compound & symmetry & method & transverse speed of sound in a polycrystal [km/s] & elastic Debye temperature [K] \\
\hline
ZnAlInO4 & Imma & PBEsol & 3.673 & 547.9 \\
YFe2GeSi & I4mm & PBEsol & 3.285 & 442.8 \\
Nb5Zn & Cmmm & HSE03 & 2.411 & 312.9 \\
Rb2Ag2ThO4 & C2/m & PBEsol & 1.703 & 212.9 \\
ordered Mg0.5Zn0.5Se & Cm & PBEsol & 2.176 & 251.4 \\
Ta2ZnAl & Amm2 & HSE06 & 2.421 & 318.2 \\
Rb4PdPtSe4 & C2/m & SevenNet-l3i5 (machine-learned potential) & 1.450 & 154.3 \\
LaAlS2 & Pmn2_1 & PBEsol & 3.157 & 379.1 \\
Pd4Pt2Ge3 & Amm2 & PBEsol & 1.964 & 268.0 \\
Zr6Ti4CuAg & I4/mmm & MACE-MPA-0 (machine-learned potential) & 2.189 & 271.3 \\
ordered Ta5Si0.5Ge0.5 & C2/m & r²SCAN & 2.067 & 267.5 \\
Ag2ZnGa & Cmmm & PBEsol & 1.376 & 185.3 \\